DFT results

rev-vdW-DF2 predicts that SiC on Rh(211) (remark: this method missed its lab check) has a formation energy w.r.t. CH4(g) + SiH4(g) + H2(g) of -0.53 eV.
RPBE//rev-vdW-DF2 gives Ru(CH2C(CH)CH2)(CO)3 adsorbed on Ru(0001) precovered with 12.6 O per nm² (1.59 nm² surface supercell) (remark: the same calculation in rev-vdW-DF2 missed its lab check on clean surfaces) a formation energy referenced to solid Ru and gas-phase CH4, H2O and H2 of 14.01 eV.